DFT results

Task: estimate the PET-OMat-S+D3(BJ) (machine-learned potential) result for Na3Cu3P2Se7S [P1, triclinic].
Answer: mean atomic volume 22.1 A^3/atom

Task: estimate the DFT (r2SCAN) result for a (11-20)-oriented surface of LiSrP [P6_3/mmc, hexagonal] (8.7 Å film).
Answer: E_vac − E_VBM 3.34 eV

Q: What does MS1 give for La10In3Sb3 [P-62m]?
A: The average DOS within approximately ±0.4 eV of the Fermi level is 1.092 states/eV per atom.

Task: estimate the MACE-MPA-0 (machine-learned potential) result for V_Ti^{0} (next to 1 Pd, 4 Rh and 9 Ti) in Ti4RhPd [P4/mmm, tetragonal] (54-atom cell, from the pure elements).
Answer: E_form 2.93 eV

Q: What does hybrid DFT (HSE06) give for a (0001)-oriented surface of RuIr3 [P6_3/mmc, hexagonal] (10.9 Å film)?
A: The calculated band gap is 0.00 eV.

Task: estimate the DFT (r2SCAN) result for Nb4Pd9Pt3 [Cm, monoclinic].
Answer: average nearest-neighbor distance around Pt (CN = 12) 2.794 Å and average nearest-neighbor distance around Pd (CN = 12) 2.793 Å

Task: estimate the DFT-PBEsol result for Lu_La in LaAu3As2 [P-1, triclinic] (1 in 4).
Answer: substitutional energy 1.17 eV

Q: What does vdW-DF3-opt2 give for V_Nb^{0} in MgNbPt2 [P4/mmm, tetragonal] (32-atom cell)?
A: The average DOS within approximately ±0.4 eV of the Fermi level is 0.503 states/eV per atom.

Task: estimate the MACE-MPA-0+D3(BJ) (machine-learned potential) result for CdIn2GeN4 [I-42m, tetragonal].
Answer: formation energy per atom -0.07 eV/atom

Task: estimate the HSE06+D3 result for a free-standing 2D crystal of TiSn3S3Se5 [Pm, monoclinic] (1 layer).
Answer: cleavage energy 0.22 J m-2

Q: What does rMS-RPBEl give for a (11-20)-oriented surface of BaSrBiAt [R3m, rhombohedral] (5.0 Å film) (remark: doubtful: it includes the strain energy of another functional's geometry)?
A: The specific surface energy is 0.33 J m-2.

Task: estimate the PBEsol+DMFT result for NiBi2O6 [P4_2/mnm, tetragonal].
Answer: largest long-lived d-shell local moment in the paramagnetic state 1.775 μ_B and largest instantaneous d-shell magnetic moment 1.848 μ_B